Computed values

SiH3Cl* dissociation to SiH2Cl* + H* on the Ni/Si termination of NiSi(111), Cp-precovered at 1.9 nm⁻², 1.54 nm² surface supercell | rev-vdW-DF2 (remark: the surface itself rearranges) | stretched Si-H bond length in the TS geometry (bond breaking) 1.95 Å | rigid-slab imaginary frequency at the first-order saddle point, given as a positive number 436 cm^-1 | net Bader charge of the adsorbate at the transition state -0.21 e | E_ZPE(TS) − E_ZPE(IS) -0.05 eV